First-principles data

calcium nitride [R-3c, #167], interstitial Li, defect formation energy minimized over growth conditions
functional: r2SCAN with HSE06 band edges
defect formation energy ΔH_D,q (q = +1, E_F = E_V): -0.16 eV
defect formation energy ΔH_D,q (q = 0, E_F = E_V): 1.53 eV